DFT results

r²SCAN predicts that a Si dangling bond (backed by two Si and one O) with added F near the interface of SiO2 on Si0.75Ge0.25(001) strained to Si (Si0.75Ge0.25 side of interface 2, d = 0.8 Å) (remark: one site in one model; the site was built around H, so may be tight; a lower structure may be missing; not checked against measurements) has an E_b(F) at constant q = 0 (vs. free F atom, E_b > 0 means bound) of 5.83 eV, a binding energy with respect to free atomic fluorine (positive if favorable) for a Fermi level at the Si0.75Ge0.25 valence band edge of 5.77 eV, a F binding energy relative to the gas-phase atom (positive when bound, E_F midway between the VBM and CBM of Si0.75Ge0.25) of 5.83 eV and a binding energy relative to an isolated F atom with the Fermi level at the conduction band minimum of Si0.75Ge0.25 (positive = bound) of 5.83 eV.
HSE06 predicts that an N vacancy with added F near the interface of Si3N4 on the polar faces of Al0.25Ga0.75N (in Al0.25Ga0.75N, 1.4 Å from the metal-polar Al0.25Ga0.75N(0001)/Si3N4 interface (no. 1)) (remark: one site in one model; not checked against measurements) has an E_b(F) at constant q = +2 (vs. free F atom, E_b > 0 means bound) of 6.18 eV, an E_b(F) at constant q = +1 (vs. free F atom, E_b > 0 means bound) of 3.58 eV, an E_b(F) at constant q = 0 (vs. free F atom, E_b > 0 means bound) of 4.38 eV, a binding energy with respect to free atomic fluorine (positive if favorable) for a Fermi level at the Al0.25Ga0.75N valence band edge of 5.43 eV, a F binding energy relative to the gas-phase atom (positive when bound, E_F midway between the VBM and CBM of Al0.25Ga0.75N) of 4.87 eV and a binding energy relative to an isolated F atom with the Fermi level at the conduction band minimum of Al0.25Ga0.75N (positive = bound) of 4.14 eV.